First-principles data

compound, space group, system, functional, remark, high-frequency dielectric constant, experiment
chalcopyrite silver gallium selenide, -, -, HSEsol, -, 7.14, electronic permittivity 6.8 (298 K)
cubic barium fluoride, Fm-3m, geometry optimized with r2SCAN, DFT-HSE06, on the structure from r²SCAN, 2.20, "electronic permittivity 2.15 (fluorite, 298 K)"